Within ωB97M-V/C-PCM//B3LYP-D4 with no outer waters, the reaction [Mn(H2O)6]³⁺ + C2H3O2⁻ ⇌ [Mn(C2H3O2)(H2O)5]²⁺ + H2O in aqueous solution (ligand, in any protonation state: acetate) (remark: the same calculation in ωB97M-V/SMD missed its lab check) is found to have a log10 K_assoc at T = 25 °C of 29.3. A surface Si atom (bonded to 3 N, and to N of the adsorbate; 0.2 Å below the adsorbate-free surface's top heavy atom) beside reacted SiH3(NMe2) (split into C2H8NSi (on N and Si) and H (on Si)) on clean (0001) surface of β-Si3N4 (surface coverage 0.67 nm⁻²) was studied in PBEsol ΔSCF on r2SCAN+rVV10 geometries (remark: its lab check passed, but had no case like this; the surface is metastable, as it has a lower form; other products may be lower), where its Si 2p3/2 core ionization energy (relative to the vacuum level of the surface with no adsorbate, calibrated using one experimental peak) equals 106.96 eV and its ΔBE(Si 2p3/2) vs. the substrate peak equals 0.24 eV.